Calculated properties

I adsorbed on clean Pt(111), coverage 7.5 nm⁻², removal of one surface atom as PtI2(g), lateral cell area of 0.80 nm² by RPBE//r2SCAN+rVV10 (remark: not checked against measurements; a rebuilt layer, which a real surface needn't reach; an upper bound) => energy of removal at the most favourable site found, using surface ligands where any are needed 1.70 eV
surface reaction SiHCl₃* → SiHCl₂* + Cl* on NiSi (111), Ni/Si-terminated, carrying 6.9 Cl per nm² beforehand, simulation cell of 1.16 nm² in the surface plane by r2SCAN+rVV10//rev-vdW-DF2 (remark: not checked against measurements; the layer rearranges into a higher form than its reference, and a lower one may exist) => ΔE_rxn (species adsorbed separately) 0.16 eV
a-InGaZnO₄ (cooling rate 3 K/ps), O atom (neighbours Ga at 1.77 Å (which has 3 O), Ga at 1.83 Å (4 O), Zn at 2.08 Å (5 O); 3.12 Å from the defect) at an O vacancy (charge +2; the missing O was bonded to 1 In, 1 Ga and 1 Zn; nearest metals In at 2.1 Å, Ga at 2.4 Å, Zn at 2.7 Å, Ga at 3.6 Å and Ga at 3.7 Å), 1 eV smearing, energy calibration from the experimental ZnO peak position by LAK with a full core hole on r2SCAN geometries (remark: not checked against measurements; a learned potential made the glass; includes a lasting rearrangement of the glass) => peak absorption cross section at the oxygen K edge (1st peak out of 5) 0.38 Mb, O K-edge XANES peak height (absolute cross section, 2nd of 5 peaks) 1.04 Mb, O K-edge XANES intensity at the top of peak 3 of 5 (as a cross section) 0.88 Mb, oxygen K-edge X-ray absorption cross section at peak 4 of 5 0.43 Mb, oxygen K-edge X-ray absorption cross section at peak 5 of 5 0.40 Mb
clean Co(0001), surface Co atom (bonded to 9 Co, and to O of the adsorbate; 0.1 Å above the adsorbate-free surface's top heavy atom; one of 2 alike) beside intact adsorbed acetone, adsorbate coverage of 1.19 per nm² by RPBE ΔSCF on r2SCAN+rVV10 geometries (remark: its calibration, in a metal, may not carry over; about the mean of a spin-split line) => Co 2p3/2 BE (vs. EF, one-point calibration to experiment) 778.15 eV
vacancy of O at the head-to-tail 90° domain wall on (011) in polar orthorhombic (Pca21) HfO2, a twin that exchanges b and c, by the operation (a,c,b), charge 0, defect at (0.25, 0.75, 0.25) of the non-polar parent's cell, O site 3-fold in one domain and 4-fold in the other, one defect per 74 Å² of wall by r2SCAN+rVV10 (remark: not checked against measurements) => unsigned energy difference of the defect between the two domains 0.275 eV
In-Zn-O in the amorphous phase (In:Zn at. ratio 2:1), O atom (bonded to 2 In and 1 Zn; 3.37 Å from the defect) at interstitial H (charge -1; as a hydroxyl; nearest metals In at 2.4 Å, In at 2.5 Å, Zn at 2.6 Å, In at 2.7 Å and In at 2.8 Å) by DFT-r2SCAN (remark: not checked against measurements; a learned potential made the glass; it may ionize in a larger cell; metals trap two of the electrons, and in HSE06 such forms are almost never as stable as charge +1; includes a lasting rearrangement of the glass; without the cell's charged background, about 0.2 eV higher per unit of positive charge; with the core hole its sign may differ) => O 1s binding energy shift without final-state effects, relative to the O average in the defect-free film -0.42 eV, initial-state oxygen 1s core-electron binding energy minus that of the same atom without the defect 0.02 eV
reaction 22 TiSi(s) + Ti(N(CH3)2)4(g) → 11 TiSi2(s) + 8 TiC(s) + 4 TiN(s) + 12 H2(g) by optB88-vdW//rev-vdW-DF2 (remark: this method missed its lab check, putting depositions too far uphill) => ΔE_rxn (electronic) -8.76 eV, thermodynamic driving force as ΔG of reaction at 200 °C, each gas at 1 bar -17.40 eV, thermodynamic driving force as ΔG of reaction at 300 °C, each gas at 1 bar -18.62 eV, thermodynamic driving force as ΔG of reaction at 400 °C, each gas at 1 bar -19.86 eV
3C-SiC, interstitial hydrogen, μ_tot(q = 0) = 1 μB, μ_tot(q = -1) = 0 μB, q = 0 in a metastable atomic configuration by DD-r2SCAN (remark: one charge is never the lowest (negative U)) => ΔQ (0/-1) 0.95 amu^½ Å, maximum displacement of any atom between the q = 0 and q = -1 geometries 0.08 Å
amorphous Ga₂O₃ (a-Ga₂O₃), Ga atom (bonded to 4 O; 3.07 Å from the defect) at an O vacancy holding one H (charge +1; as H on metal; the missing O was bonded to 3 Ga; nearest metals Ga at 2.0 Å, Ga at 2.0 Å, Ga at 2.2 Å, Ga at 3.1 Å and Ga at 3.3 Å) by DFT-r2SCAN (remark: such values missed their lab check; a learned potential made the glass) => nuclear quadrupole coupling constant C_Q of ⁷¹Ga -18.9 MHz, electric field gradient asymmetry parameter 0.87
gaseous SiMe2F2, name: difluorodimethylsilane by binary-encounter-Bethe (BEB) theory on G0W0 levels//ωB97X-D3(BJ) (remark: not checked against measurements) => total electron-impact ionization cross section at 100 eV 10.6 Å², total electron-impact ionization cross section at 200 eV 8.89 Å², total electron-impact ionization cross section at 500 eV 5.46 Å², total electron-impact ionization cross section at 1000 eV 3.37 Å²
pristine (1̄11) facet of m-ZrO₂, C atom (bonded to O and W; one of 5 alike) of intact adsorbed W(CO)6, adsorbate coverage of 0.75 per nm² by HSE06 ΔSCF on r2SCAN+rVV10 geometries (remark: its lab check passed, but had no case like this) => BE(C 1s) relative to E_vac of the surface prior to adsorption (single-line experimental calibration) 291.76 eV
Al(CH3CH(CH2)CH3)2Br adsorbed on Al-terminated D023-ZrAl3(110) by detailed balance with unit sticking on optB88-vdW//rev-vdW-DF2 (remark: the same calculation in rev-vdW-DF2 missed its lab check on binding energies; some starts fell apart, so it may be short-lived) => log10(k_des/s⁻¹) at 200 °C 0.8, log10(k_des/s⁻¹) at 300 °C 4.0, log10(k_des/s⁻¹) at 400 °C 6.1
elementary step HCOOH* ⟶ COOH* + H* on a Ru(0001) surface precovered with 2,4-dimethylpentadienyl (C7H11) at 1.3 nm⁻², 1.59 nm² cell, dmpd: 2,4-dimethylpentadienyl by optB88-vdW//rev-vdW-DF2 (remark: not checked against measurements) => ΔE_rxn (species adsorbed separately) -0.59 eV
OH-terminated anatase TiO₂(001) (4.7 terminal OH nm⁻²), surface O atom (bonded to 2 Ti, and to Hf of the adsorbate; 1.0 Å below the adsorbate-free surface's top heavy atom; one of 2 alike) beside intact adsorbed Hf(NMe2)4, adsorbate coverage of 0.78 per nm² by r2SCAN ΔSCF on r2SCAN+rVV10 geometries (remark: its lab check passed, but had no case like this; the real surface's full reconstruction is left out; at best metastable, as a reacted form is lower) => BE(O 1s) relative to E_vac of the surface prior to adsorption (single-line experimental calibration) 535.69 eV, O 1s CLS relative to the substrate component 0.03 eV, O 1s core-level shift excluding final-state screening, relative to the same line of the substrate -0.12 eV, ΔBE_final(O 1s) vs. substrate peak 0.15 eV
cubic In₃AlAs₄ (P4̄3m, No. 215), niobium-on-indium substitution, chemically ordered alloy by DFT-HSE06 (remark: spin-orbit coupling matters here, and is left out; less sure for a partly filled d or f shell) => (1+/0) charge transition level above the VBM 0.54 eV, (1+/0) charge transition level below the CBM 0.50 eV
intermediate of the gas-phase protolysis Ru(dmpd)2 + HI → Ru(dmpd)I + Hdmpd, singlet, whose only reacting bonds are the old Ru-C and the new H-C; Hdmpd: 2,4-dimethyl-1,3-pentadiene, dmpd: 2,4-dimethylpentadienyl by r2SCAN-D4//ωB97X-D3(BJ) (remark: not checked against measurements) => ΔH_298 with respect to the isolated reactants -4.7 kJ/mol
interstitial H near the interface of Hf0.5Zr0.5O2/SiO2 on Si(001), 0.7 Å into the amorphous SiO2 from interface 2, the first interface of SiO2 with Hf0.5Zr0.5O2, bonded to 1 O at charge +1, bonded to 1 Hf at charge -1, Fermi level at the VBM of Si, against H2 molecules by HISS (remark: one site in one model; the H stays a proton, with its electrons on the stack's own atoms; not checked against measurements) => defect formation energy in charge state 0 2.18 eV
C-type Sc₂O₃, missing scandium atom adjacent to a zirconium-on-scandium substitution, charge -2, on the Sc site with 6 O at 2.12 Å and the Sc site with 6 O at 2.08 to 2.16 Å, atom: Zr with 6 O at 1.98 to 2.21 Å, part of the defect by HSE06 ΔSCF on r2SCAN geometries (remark: such values missed their lab check, which had only other elements) => Zr 3d core-level shift with respect to Zr_Sc in the +1 charge state -1.01 eV
In-Ga-O in the amorphous phase (In:Ga at. ratio 1:2), O atom (bonded to 2 In and 1 Ga; 3.49 Å from the defect) at interstitial H (charge +1; as a hydroxyl; nearest metals Ga at 2.5 Å, Ga at 2.6 Å, Ga at 2.8 Å, Ga at 2.9 Å and In at 3.1 Å) by DFT-r2SCAN (remark: such values missed their lab check; a learned potential made the glass; includes a lasting rearrangement of the glass) => C_Q(¹⁷O) 6.24 MHz, electric field gradient asymmetry parameter 0.29
theta-Al₂O₃, magnesium-on-aluminum substitution adjacent to a magnesium-on-aluminum substitution, charge +1, spin 3/2, on the Al site with 4 O at a mean 1.77 Å and the Al site with 6 O at a mean 1.93 Å, about C1 symmetry, nucleus: O with 2 Al at 1.82 to 1.92 Å and 1 Mg at 1.93 Å, 3.1 Å from the atom with the most spin by DFT-HSE06 => p contribution to the site's PAW-sphere spin magnetisation 0.552 electrons
bare Cu(100), Cl atom (bonded to 4 Cu of the surface) of the adsorbed product of the step SiH2Cl2 → SiH2Cl* + Cl*, coverage 0.99 per nm² by r2SCAN+rVV10 (remark: the product may have lower forms) => shortest Cl–Cu_surf bond distance 2.42 Å, d_max(Cl–Cu) to the surface 2.48 Å, perpendicular height above the outermost heavy atom of the adsorbate-free substrate 1.7 Å
the aqueous cleavage of the Si-N bond of Si(NHSiH3)(NH2)2-NH2 (a cluster model of silicon nitride) by HF with HCl, 3 further explicit waters, etchant at 1 mol/L, its parts already together, associative path by LC-ωPBE-D3(BJ)/SMD//B3LYP-D4 (remark: this method missed its lab check; ωB97M-V's Si-N barriers are far below those from measured etch rates) => ΔG‡(25 °C, largest rise from reactants or any earlier minimum) 36.2 kJ/mol, decadic logarithm of the Eyring–Polanyi rate per bond in s⁻¹ at 25 °C with the pre-formed etchant complex at 1 mol dm⁻³ 6.5
clean Ge(001)-2×1, reaction AsCl3(g) → AsCl2* + Cl* (dissociative adsorption; the two halves go to the two atoms of one dimer) at whichever two nearby dimer atoms give the lowest path (bare Ge and bare Ge), 2.56 nm² cell by rev-vdW-DF2//r2SCAN+rVV10 (remark: not checked against measurements) => adsorption energy of the reactant before it reacts (negative values mean binding) -0.56 eV, overall reaction energy, from the separated reactants to the product -2.15 eV
monoclinic ScAl₇N₈ (Cm, No. 8), silver-on-aluminum substitution, chemically ordered alloy, 2a site, 4 N neighbors, mean bond length 1.91 Å by DD-RSH-CAM (remark: less sure for a partly filled d or f shell; the carriers may be the host's own; a charge may not be stable) => (4+/1+) charge transition level above the VBM 0.86 eV, (4+/1+) charge transition level below the CBM 5.15 eV